Computed values

- FeNi(101) (P4/mmm)/Mg$_{4}$Ta$_{2}$O$_{9}$(0001) (P$\bar{3}$c1): r2SCAN+rVV10 (remark: this method failed a lab check: work of separation) separation work 1.12 J/m2
- Ta$_{5}$Si$_{3}$/4H-SiC(0001) metal-semiconductor junction: r2SCAN with HSE06 band edges (remark: this method failed its lab check) Schottky barrier to the conduction band 1.24 eV, Schottky barrier to the valence band 1.89 eV
- ScPt(110) (Pm$\bar{3}$m)/GaP(110) (F$\bar{4}$3m): r2SCAN+rVV10 shortest distance across the interface 2.46 Å, interface dipole Δ -0.89 eV
- Rh$_{2}$P(111) (Fm$\bar{3}$m)/MgBe$_{2}$N$_{2}$(0001) (P$\bar{3}$m1): r2SCAN+rVV10 (remark: this method failed a lab check: work of separation) separation work 1.06 J/m2
- Nb(110) on KCl(001) (rock salt structure): r2SCAN+rVV10 (remark: this method failed a lab check: a work of adhesion's change between two substrates) ideal work of separation (W$_{sep}$) 0.37 J/m2, work of adhesion (limited to the metal's work of cohesion) 0.37 J/m2, contact angle 148 degrees
- R-3m RbSmO2(0001) on R-3m GeSb2Te4(0001): r2SCAN+rVV10 with HSE06 band edges (remark: 4f levels left out) valence band discontinuity ΔE$_{v}$ (positive if higher in the film) -0.44 eV
- Be/CdS(0001) metal-semiconductor junction: r2SCAN interface energy per unit area 0.91 J/m2
- TiAlN$_{2}$(001) (P4/mmm) [rock salt (100)] on GdAlO$_{3}$(100) (Pnma): r2SCAN+rVV10 with HSE06 band edges (remark: this method failed a lab check: a barrier's change between two metals on one substrate; 4f levels left out) Schottky barrier to the conduction band 1.83 eV, Schottky barrier to the valence band 5.01 eV